Within GGA-PBEsol, a neutral Li interstitial in Li3N [P6/mmm] (32-atom cell) is found to have a maximum displacement of a host atom from its unrelaxed position of 0.447 Å. A neutral Sn self-interstitial (Snᵢ) in ordered Si₀.₅Sn₀.₅ [No. 216] (calculated in a cell of 32 atoms) was studied in GGA-PBEsol, where its maximum displacement of a host atom from its unrelaxed position equals 1.742 Å. A neutral H interstitial (Hᵢ) in ordered Sb₂Se₀.₅Te₂.₅ [No. 2] (calculated in a cell of 30 atoms) was studied in rev-vdW-DF2, where its maximum displacement of a host atom from its unrelaxed position equals 0.156 Å. A neutral Te self-interstitial (Teᵢ) in ScSbSeTe₂ [No. 160] (calculated in a cell of 35 atoms) was studied in PBE+D3(BJ), where its maximum displacement of a host atom from its unrelaxed position equals 1.383 Å. Within GGA-PBE, a neutral B interstitial (Bᵢ) in HfWN₂ [No. 187] (calculated in a cell of 32 atoms) is found to have a maximum displacement of a host atom from its unrelaxed position of 1.631 Å. Within r²SCAN, a neutral Ba self-interstitial (Baᵢ) in ordered BaZr₀.₅Ti₀.₅O₃ [No. 225] (calculated in a cell of 30 atoms) is found to have a maximum displacement of a host atom from its unrelaxed position of 0.756 Å. A neutral P interstitial in wurtzite InP [P63mc] (36-atom cell) was studied in GGA-PBEsol, where its maximum displacement of a host atom from its unrelaxed position equals 1.246 Å. Within GGA-PBE, a neutral O interstitial in Fe3N [P6322] (24-atom cell) is found to have a maximum displacement of a host atom from its unrelaxed position of 0.221 Å.